Computed values

bare bixbyite In2O3(111), surface In atom (bonded to 4 O, and to O of the adsorbate; 0.9 Å below the adsorbate-free surface's top heavy atom) beside adsorbed atomic O, coverage 0.56 per nm²
functional: r2SCAN+rVV10
remark: a bond of the surface opens
min. In-O bond distance: 2.11 Å
maximum In–O bond length: 2.18 Å
length of the In-O bond to the adsorbed species: 2.06 Å

reaction Zr(CH3O)(MeCp)2* → Zr(CH3O)(MeCp)* + (MeCp)* on Si-terminated ZrSi2(021) (axes c < a < b)
functional: optB88-vdW//rev-vdW-DF2
remark: this method puts whole depositions too far uphill
reaction energy at infinite separation of the adsorbed species: -0.52 eV